BeZn4Se3Te2 [No. 44], Ga(Zn) defect (site 2 of 4), site fraction 1/12 by PBEsol -> substitution energy 1.25 eV
YbCuSb [P63/mmc], Ag substituting for Cu, 1 in 8 by HSE06 (remark: doubtful: it includes the strain energy of another functional's geometry) -> substitution energy 0.18 eV
Sr2CuZn2Sb3 [No. 194], Hg(Cu) defect, site fraction 1/6 by PBEsol -> substitution energy 0.50 eV
Sc4PdNi3 [R-3m], Ag substituting for Pd, 1 in 4 by PBEsol -> substitution energy 1.32 eV